crystal  space group  system  method  result
rhombohedral RbK₄CuSb₂  R3̄m, rhombohedral  -  AK13  calculated band-gap energy 2.85 eV
Nb$_{2}$MoRu  P4/mmm, No. 123  -  PET-OMat-S (machine-learned potential)  shear modulus (VRH average) 83.72 GPa; aggregate Young's modulus Y (VRH) 222.9 GPa; elastic modulus C$_{11}$ 363.7 GPa; elastic modulus C$_{12}$ 162.4 GPa; elastic modulus C$_{13}$ 133.8 GPa; elastic modulus C$_{33}$ 389.9 GPa
Cu$_{4}$CrTe$_{3}$Se  Cm, No. 8  -  r2SCAN  net spin moment 0.25 μ_B/atom
ZnN$_{6}$  C2, No. 5  -2% biaxial strain in the (001) plane  HSE06  lattice parameter a 10.94 angstrom; b-axis lattice constant 5.634 angstrom; lattice constant c 7.371 angstrom; ρ 2.445 g/cc; mean nearest-neighbor separation 1.280 angstrom; minimum first-shell distance around N 1.133 angstrom